According to PBEsol0, LaCuS2 (No. 51) has a computed minimum direct energy gap of 1.916 eV.
According to PBEsol, ilmenite-type ZnSiO3 (R-3) (-2.25% uniaxial strain along [1-100]) (remark: without LO-TO splitting) has a highest Γ-point phonon frequency of 788 cm-1.